[r2SCAN on r2SCAN+rVV10 geometries] amorphous HfO2 with 6.7 OH per nm², surface O atom (bonded to H, and to Si of the adsorbate; accepting an H bond from O, donating an H bond to O; 0.8 Å below the adsorbate-free surface's top heavy atom) beside reacted SiH2 (turned into H3OSi (with OH from the slab, on O)), coverage 0.84 per nm² (remark: one small patch, and a learned potential made the glass; other products may be lower): initial-state Bader charge of O (no core hole) = -1.51 e, Bader charge on core-ionised O, counting the hole's positive charge = -0.87 e
[r2SCAN meta-GGA] ordered Hf₀.₅Zr₀.₅O₂ (Pc), Mg–La complex (Mg_Hf–La_Hf), polar orthorhombic phase, alternating Hf/Zr (001) layers, charge state -1: net Bader charge of one oxygen atom located 1.6 Å from the centre of the defect = -0.76 e, net Bader charge of one oxygen atom located 2.2 Å from the centre of the defect = -1.31 e, Bader charge of one O atom 2.5 Å from the defect center (lower value of the 2 types at that distance) = -1.38 e, O QTAIM charge (single atom, 2.5 Å from the defect centre, higher-valued of 2 site types there) = -1.32 e, net Bader charge of one oxygen atom located 2.6 Å from the centre of the defect = -1.33 e, net Bader charge of one oxygen atom located 2.7 Å from the centre of the defect = -1.34 e
[r2SCAN meta-GGA] α-Al2O3 (R-3c), Ca on Al's site next to Zr on Al's site, charge 0: mean Bader charge per atom for 3 O atoms lying 1.6 Å from the defect center = -1.54 e, mean Bader charge per atom for 3 O atoms lying 2.8 Å from the defect center = -1.62 e, mean Bader charge per atom for 2 Al atoms lying 2.9 Å from the defect center = 2.51 e, mean Bader charge per atom for 3 O atoms lying 3.0 Å from the defect center = -1.56 e, mean Bader charge per atom for 3 Al atoms lying 3.0 Å from the defect center = 2.51 e, mean Bader charge per atom for 2 O atoms lying 4.6 Å from the defect center = -1.67 e
[r2SCAN on r2SCAN+rVV10 geometries] α-cristobalite SiO2(101) with 4.9 OCH3 per nm², surface O atom (bonded to Si, and to Al of the adsorbate; 1.5 Å below the adsorbate-free surface's top heavy atom) beside reacted AlCl3 (split into AlCl2 (on O) and CH3Cl (with CH3 from the slab, with no bond to the surface)), coverage 0.61 per nm² (remark: other products may be lower): initial-state Bader charge of O (no core hole) = -1.62 e, Bader charge on core-ionised O, counting the hole's positive charge = -0.90 e
[r2SCAN on r2SCAN+rVV10 geometries] hydroxyl-covered hexagonal La₂O₃(0001) bearing 10.0 OH groups per square nanometer, surface O atom (bonded to 2 H and 2 La; donating an H bond to O; 0.1 Å above the adsorbate-free surface's top heavy atom) beside reacted SiMe3Cl (split into C3H9Si (on O) and Cl (on La)), adsorbate coverage of 0.83 per nm² (remark: one of several forms of this termination; the surface is metastable, as it has a lower form; other products may be lower; a little less sure, as it converged slowly): Bader charge on core-ionised O, counting the hole's positive charge = -0.85 e
[r2SCAN meta-GGA] bixbyite Y₂O₃, Hf–Ge complex (Hf_Y–Ge_Y), charge 0, on the Y site with 6 O at 2.28 Å and the Y site with 6 O at 2.25 to 2.33 Å, atom: O with 1 Hf at 2.09 Å and 2 Y at 2.20 to 2.21 Å, 2.1 Å from the defect: ground-state partial charge on oxygen from Bader analysis = -1.39 e, Δq_Bader(O) relative to the pristine bulk = 0.08 e